Computed values

titanium aluminide (R-3m)
functional: GGA-PBEsol
formation energy from the elements: -0.10 eV/atom
measured: TiAl (L10 (γ), P4/mmm): formation enthalpy -75.3 kJ/mol (298 K)

Mg3SeTe2(0 1 0) slab (Cc), 13.3-Å-thick slab
functional: HSE
ionization energy: 6.32 eV